We ran SevenNet-l3i5 (machine-learned potential) on YFe2O6 in P-31m and found that its incompressibility is 65 GPa. We ran r²SCAN on tetragonal Ni5 Pt3 in P4/mmm, tetragonal and found that its incompressibility is 228 GPa. When the point defect Br_S (site 4 of 5) in triclinic ordered GaTe0.375S0.625 in P1, triclinic (1 of 10 replaced) is calculated with vdW-DF (remark: doubtful: it includes the strain energy of another functional's geometry), the ΔE_sub is 0.64 eV. We ran DSH on RbKAuSb in P21/m and found that its theoretical largest spacing between adjacent energy levels near the Fermi level is 1.905 eV and its theoretical HOMO-LUMO gap is 1.905 eV. When the point defect V_N^{0} (site 4 of 5) in rhombohedral Ga1 In1 N5 Sc3 in R3m, rhombohedral (40-site supercell) is calculated with GGA-PBEsol (remark: doubtful), the theoretical largest spacing between adjacent energy levels near the Fermi level is 0.224 eV. When a two-dimensional crystal of Ga1 In3 Se3 Te1 is calculated with PBEsol+D3(BJ) (remark: doubtful), the ionization energy is 5.68 eV. When the (110) surface of Nb5Se4 in I4/m (7.0 Å film) is calculated with HSE03 (remark: doubtful: the average over energy may be far from the value at the Fermi level itself, and can even change the other way), the DOS within ~0.2 eV of E_F is 0.579 states/eV per atom. When the point defect Au_Al in hexagonal Al1 B2 in P6/mmm, hexagonal (with 4.17% gold) is calculated with LDA, the DOS within ~0.4 eV of E_F is 0.135 states/eV per atom. When a sheet of VSiTe in P4/nmm (1 layer) is calculated with rVV10, the DOS within ~0.2 eV of E_F is 0.676 states/eV per atom. We ran HSE06 on rhombohedral Ge3 Se3 Sn1 Te1(11-20) in R3m, rhombohedral (slab thickness = 6.1 Å) and found that its theoretical band gap is 1.10 eV. When Sn substituting for As (site 3 of 5) in Ga6PAs5 in Pm (1 in 10) is calculated with r²SCAN (remark: doubtful: the moment doesn't fit the electron count, so bands are partly filled on this k-mesh), the net spin magnetisation per cell is 0.553 Bohr magnetons and the maximum local spin moment is 0.128 Bohr magnetons. When monoclinic Ge1 N2 O1 Ti1(010) in Cc, monoclinic (slab thickness = 12.0 Å) is calculated with HSE06, the E_surf is 1.47 J/m². We ran OFR2 on the point defect Cu_Fe (site 1 of 2) in tetragonal Fe3 Pd5 in P4/mmm, tetragonal (with 16.7% copper) and found that its DOS within ~0.4 eV of E_F is 0.697 states/eV per atom, its spin polarisation of the electronic states near the Fermi level is -47.78 %, its net spin magnetisation per cell is 18.32 Bohr magnetons and its maximum local spin moment is 3.262 Bohr magnetons. We ran mBEEF on monoclinic Na2 Se3 Zr1(010) in C2/m, monoclinic (slab thickness = 6.0 Å) and found that its ionization energy is 5.87 eV. When the point defect V_B^{0} (site 1 of 2) in orthorhombic Al1 B3 Ca1 O7 in Cmme, orthorhombic (48-site supercell) is calculated with HSE06, the mean outward NN displacement Δr around the defect is 0.134 Å and the maximum atomic displacement in the host lattice is 0.154 Å. When the (101) surface of Zr5Mo in P4/mmm (12.7 Å film) is calculated with LDA (remark: doubtful: the cells may differ in a second way, such as a distortion that only some of them made, so their differences needn't come from the stated change), the vacuum work function is 3.58 eV.